[HSE06 on r²SCAN geometries] amorphous InGaO_x (In/Ga = 1/5), O atom (bonded to 3 Ga; 3.85 Å from the defect) at interstitial H (charge -1; as a hydroxyl; nearest metals Ga at 2.5 Å, Ga at 2.5 Å, Ga at 2.6 Å, Ga at 2.6 Å and Ga at 3.0 Å) (remark: such values missed their lab check; a learned potential made the glass; metals trap two of the electrons, and in HSE06 such forms are almost never as stable as charge +1): ¹⁷O quadrupolar coupling constant C_Q = 3.41 MHz
[HSE06 on r²SCAN geometries] amorphous In-Ga-Zn oxide (In:Ga:Zn = 3:2:1), O atom (bonded to 1 In and 2 Ga at 1.84 to 2.19 Å), defect-free, quenched sample 6 (remark: such values missed their lab check; a learned potential made the glass): ¹⁷O quadrupolar coupling constant C_Q = 5.43 MHz
[HSE06 on r²SCAN geometries] amorphous InGaO_x (In/Ga = 1/2), O atom (bonded to 1 In and 2 Ga at 1.88 to 2.08 Å), defect-free, quenched sample 3 (remark: such values missed their lab check; a learned potential made the glass): ¹⁷O quadrupolar coupling constant C_Q = 4.86 MHz
[HSE06 on r²SCAN geometries] a-InGaZnO (In:Ga:Zn = 4:1:1), O atom (bonded to 1 In, 1 Ga and 2 Zn; 3.90 Å from the defect) at interstitial H (charge -1; as a hydroxyl; nearest metals Zn at 2.4 Å, In at 2.7 Å, In at 3.1 Å, Ga at 3.1 Å and Ga at 3.2 Å) (remark: such values missed their lab check; a learned potential made the glass; it may ionize in a larger cell; metals trap two of the electrons, and in HSE06 such forms are almost never as stable as charge +1; includes a lasting rearrangement of the glass): ¹⁷O quadrupolar coupling constant C_Q = -3.50 MHz
[r2SCAN] amorphous Ga-Zn oxide (Ga:Zn = 1:1), O atom (bonded to 1 Ga and 3 Zn; 2.92 Å from the defect) at an O vacancy with one H 2.2 Å away (charge -1; as H on metal; the missing O was bonded to 1 Ga and 3 Zn; the metals nearest to the vacant site are Ga at 1.5 Å, Zn at 1.7 Å, Zn at 1.8 Å, Zn at 2.0 Å and Ga at 3.3 Å) (remark: such values missed their lab check; a learned potential made the glass; metals trap two of the electrons): ¹⁷O quadrupolar coupling constant C_Q = 2.20 MHz, asymmetry parameter of the nuclear quadrupole interaction = 0.34
[r2SCAN] amorphous In-Ga-Zn oxide (In:Ga:Zn = 1:1:2), O atom (bonded to 1 In and 2 Ga; 3.39 Å from the defect) at an O vacancy (charge +2; the missing O was bonded to 2 Ga and 1 Zn; nearest metals Zn at 2.6 Å, Ga at 2.9 Å, Ga at 3.0 Å, Zn at 3.1 Å and Zn at 3.2 Å) (remark: such values missed their lab check; a learned potential made the glass; includes a lasting rearrangement of the glass): ¹⁷O quadrupolar coupling constant C_Q = 6.74 MHz, asymmetry parameter of the nuclear quadrupole interaction = 0.21
[HSE06 on r²SCAN geometries] amorphous GaZnO_x (Ga/Zn = 2/1), O atom (bonded to 2 Ga and 1 Zn at 1.81 to 2.03 Å), defect-free, quenched sample 7 (remark: such values missed their lab check; a learned potential made the glass): ¹⁷O quadrupolar coupling constant C_Q = -4.59 MHz
[HSE06 on r²SCAN geometries] amorphous In-Ga oxide (In:Ga = 2:1), O atom (bonded to 2 In and 1 Ga; 2.94 Å from the defect) at an O vacancy (charge +2; the missing O was bonded to 2 In and 1 Ga; nearest metals Ga at 2.0 Å, In at 2.0 Å, In at 2.5 Å, In at 3.4 Å and In at 3.4 Å) (remark: such values missed their lab check; a learned potential made the glass): ¹⁷O quadrupolar coupling constant C_Q = 5.23 MHz
[r2SCAN] amorphous In-Ga oxide (In:Ga = 3:1), O atom (bonded to 2 In and 1 Ga at 1.90 to 2.18 Å), defect-free, quenched sample 7 (remark: such values missed their lab check; a learned potential made the glass): ¹⁷O quadrupolar coupling constant C_Q = 4.51 MHz, asymmetry parameter of the nuclear quadrupole interaction = 0.55
[r2SCAN] a-InGaZnO (In:Ga:Zn = 1:2:1), O atom (bonded to 2 In and 1 Zn at 1.97 to 2.12 Å), defect-free, quenched sample 7 (remark: such values missed their lab check; a learned potential made the glass): ¹⁷O quadrupolar coupling constant C_Q = -3.75 MHz, asymmetry parameter of the nuclear quadrupole interaction = 0.82
[r2SCAN] amorphous In-Ga-Zn oxide (In:Ga:Zn = 4:2:3), O atom (neighbours In at 2.08 Å (which has 5 O), Zn at 2.17 Å (4 O), In at 2.17 Å (5 O), In at 2.23 Å (6 O); 2.51 Å from the defect) at an O vacancy (charge 0; the missing O was bonded to 1 In, 1 Ga and 2 Zn; nearest metals Ga at 1.5 Å, Zn at 1.7 Å, Zn at 2.1 Å, In at 2.4 Å and Zn at 3.4 Å) (remark: such values missed their lab check; a learned potential made the glass; the sign means little, as η is near 1): ¹⁷O quadrupolar coupling constant C_Q = -2.15 MHz, asymmetry parameter of the nuclear quadrupole interaction = 1
[HSE06 on r²SCAN geometries] a-InGaZnO (In:Ga:Zn = 3:1:1), O atom (bonded to 3 In and 1 Zn at 2.09 to 2.19 Å), defect-free, quenched sample 6 (remark: such values missed their lab check; a learned potential made the glass): ¹⁷O quadrupolar coupling constant C_Q = -1.92 MHz
[HSE06 on r²SCAN geometries] a-InGaZnO (In:Ga:Zn = 10:1:1), O atom (bonded to 4 In; 2.63 Å from the defect) at interstitial H (charge -1; as a hydroxyl; nearest metals Zn at 2.5 Å, In at 2.6 Å, In at 2.8 Å, In at 2.9 Å and In at 3.3 Å) (remark: such values missed their lab check; a learned potential made the glass; it may ionize in a larger cell; metals trap two of the electrons, and in HSE06 such forms are almost never as stable as charge +1): ¹⁷O quadrupolar coupling constant C_Q = 2.89 MHz
[HSE06 on r²SCAN geometries] amorphous InZnO_x (In/Zn = 1/2), O atom (bonded to 2 In and 1 Zn; to 2 In and 2 Zn without the defect; 3.92 Å from the defect) at an O vacancy holding one H (charge +1; as H on metal; the missing O was bonded to 2 In and 1 Zn; nearest metals Zn at 1.8 Å, In at 2.0 Å, In at 2.3 Å, In at 3.2 Å and Zn at 3.5 Å) (remark: such values missed their lab check; a learned potential made the glass; the sign means little, as η is near 1): ¹⁷O quadrupolar coupling constant C_Q = 4.09 MHz
[LAK on r²SCAN geometries] a-InGaZnO (In:Ga:Zn = 1:1:4), O atom (bonded to 1 Ga and 3 Zn; 2.45 Å from the defect) at an O vacancy holding two H (charge 0; as two H on metals; the missing O was bonded to 2 In and 2 Zn; nearest metals In at 2.0 Å, Zn at 2.1 Å, Zn at 2.2 Å, In at 2.9 Å and Ga at 3.1 Å) (remark: such values missed their lab check; a learned potential made the glass; the sign means little, as η is near 1): ¹⁷O quadrupolar coupling constant C_Q = 3.67 MHz
[HSE06 on r²SCAN geometries] amorphous In-Ga-Zn oxide (In:Ga:Zn = 1:3:6), O atom (bonded to 2 Ga and 1 Zn at 1.82 to 1.89 Å), defect-free, quenched sample 6 (remark: such values missed their lab check; a learned potential made the glass): ¹⁷O quadrupolar coupling constant C_Q = 4.76 MHz
[r2SCAN] amorphous GaZnO_x (Ga/Zn = 5/1), O atom (bonded to 2 Ga; to 2 Ga and 1 Zn without the defect; 1.61 Å from the defect) at interstitial H (charge -1; as a hydroxyl; nearest metals Ga at 2.3 Å, Ga at 2.4 Å, Ga at 2.6 Å, Zn at 2.7 Å and Ga at 3.1 Å) (remark: such values missed their lab check; a learned potential made the glass; metals trap two of the electrons): ¹⁷O quadrupolar coupling constant C_Q = -5.77 MHz, asymmetry parameter of the nuclear quadrupole interaction = 0.82
[HSE06 on r²SCAN geometries] amorphous InZnO_x (In/Zn = 2/1), O atom (bonded to 3 In and 1 Zn; 3.25 Å from the defect) at an O vacancy (charge 0; the missing O was bonded to 4 In; nearest metals In at 1.7 Å, In at 2.4 Å, In at 2.5 Å, In at 2.8 Å and Zn at 3.7 Å) (remark: such values missed their lab check; a learned potential made the glass; includes a lasting rearrangement of the glass): ¹⁷O quadrupolar coupling constant C_Q = 1.52 MHz
[LAK on r²SCAN geometries] a-InGaZnO (In:Ga:Zn = 2:3:1), O atom (bonded to 2 Ga; to 2 Ga and 1 Zn without the defect; 2.53 Å from the defect) at an O vacancy with one H 2.0 Å away (charge -1; as H on metal; the missing O was bonded to 1 In and 2 Ga; the metals nearest to the vacant site are In at 1.5 Å, Ga at 2.0 Å, Ga at 2.6 Å, Zn at 3.3 Å and Ga at 3.4 Å) (remark: such values missed their lab check; a learned potential made the glass; it may ionize in a larger cell; metals trap two of the electrons, and in HSE06 such forms are almost never as stable as charge +1; the sign means little, as η is near 1): ¹⁷O quadrupolar coupling constant C_Q = 4.11 MHz
[HSE06 on r²SCAN geometries] a-InGaZnO (In:Ga:Zn = 2:1:3), O atom (bonded to 2 In and 2 Zn at 1.93 to 2.22 Å), defect-free, quenched sample 3 (remark: such values missed their lab check; a learned potential made the glass): ¹⁷O quadrupolar coupling constant C_Q = 2.00 MHz
[LAK on r²SCAN geometries] a-Ga2O3, O atom (bonded to 3 Ga; 3.69 Å from the defect) at an O vacancy holding one H (charge +1; as H on metal; the missing O was bonded to 3 Ga; nearest metals Ga at 1.8 Å, Ga at 2.1 Å, Ga at 2.4 Å, Ga at 3.2 Å and Ga at 3.5 Å) (remark: such values missed their lab check; a learned potential made the glass): ¹⁷O quadrupolar coupling constant C_Q = 5.15 MHz
[HSE06 on r²SCAN geometries] amorphous In-Zn oxide (In:Zn = 1:1), O atom (bonded to 1 In and 2 Zn at 1.89 to 2.11 Å), defect-free, quenched sample 7 (remark: such values missed their lab check; a learned potential made the glass): ¹⁷O quadrupolar coupling constant C_Q = -4.67 MHz
[r2SCAN] amorphous In-Ga-Zn oxide (In:Ga:Zn = 1:3:2), O atom (bonded to 2 In and 1 Ga at 1.85 to 2.16 Å), defect-free, quenched sample 8 (remark: such values missed their lab check; a learned potential made the glass): ¹⁷O quadrupolar coupling constant C_Q = 4.88 MHz, asymmetry parameter of the nuclear quadrupole interaction = 0.40
[LAK on r²SCAN geometries] amorphous GaZnO_x (Ga/Zn = 1/2), O atom (bonded to 2 Ga and 2 Zn; 3.90 Å from the defect) at an O vacancy holding one H (charge +1; as H on metal; the missing O was bonded to 1 Ga and 2 Zn; nearest metals Ga at 1.8 Å, Zn at 1.9 Å, Zn at 2.6 Å, Zn at 3.4 Å and Ga at 3.4 Å) (remark: such values missed their lab check; a learned potential made the glass): ¹⁷O quadrupolar coupling constant C_Q = -3.79 MHz